First-principles data

Br6 Cd1 Cs2 Mn1 in P$\bar{3}$m1 (1/1 SL) was studied in SOGGA, where its largest atomic spin magnetic moment equals 4.372 μ_B.
Within HSE06, Mg1 Mn1 O8 W2 in P$\bar{1}$ (2/2 SL) (remark: not the ground state) is found to have a largest atomic spin magnetic moment of 4.371 μ_B.